At the DFT-PBE level, ZrNbC2 in R-3m (remark: doubtful: it includes the strain energy of another functional's geometry) shows an E_f of -0.78 eV/atom.
According to DFT-PBE, SrAl2HfO6 in Imm2 (remark: doubtful: it includes the strain energy of another functional's geometry) has an E_f of -3.10 eV/atom.
At the MACE-MPA-0 (machine-learned potential) level, RuNiAl4 in R-3m shows an E_f of -0.40 eV/atom.
According to DFT-PBEsol, LaYAlGaO6 in R3 (remark: doubtful: it includes the strain energy of another functional's geometry) has an E_f of -3.05 eV/atom.
At the rSCAN level, NbGe2Sb in P3m1 (remark: doubtful: it includes the strain energy of another functional's geometry) shows an E_f of 0.27 eV/atom.
At the PET-OMat-S (machine-learned potential) level, K3NaCrCl6 in R-3m shows an E_f of -1.77 eV/atom.
According to DFT (LDA), TaIrCoNi in Pmmm has an E_f of -0.46 eV/atom.
At the DFT (LDA) level, CsAgO in I4/mmm (initial structure: I4/m) shows an E_f of -0.89 eV/atom.
At the DFT-PBE level, CaAl2Si2 in P-3m1 shows an E_f of -0.33 eV/atom.
According to PBE+U, Sr3RhCrO6 in R-3c has an E_f of -2.55 eV/atom.
At the PET-OMAD-S (machine-learned potential) level, ZnGa2S4 in Ama2 shows an E_f of -0.74 eV/atom.
According to DFT (LDA), GeSi3C3Sn in Cm (remark: doubtful: it includes the strain energy of another functional's geometry) has an E_f of 0.28 eV/atom.
According to DFT-r2SCAN, RbHg2AsSe in I-4m2 has an E_f of -0.39 eV/atom.
According to DFT-PBE, Li2AgSb in Cmcm has an E_f of -0.42 eV/atom.
At the DFT-PBE level, AgGa3 in Cmmm (remark: doubtful: it includes the strain energy of another functional's geometry) shows an E_f of 0.03 eV/atom.
At the PW91 level, ZrNbCSi in R3m (remark: doubtful: it includes the strain energy of another functional's geometry) shows an E_f of -0.57 eV/atom.